Computed values

Formula & Space group & Case & Theory & Total magnetic moment per atom [Bohr magnetons per atom] \\
\hline
silver manganese chromium sulfide Ag$_{2}$MnCr$_{2}$S$_{6}$ & C2/m & (010) surface, 15.4 Å film & LDA & 0.82 \\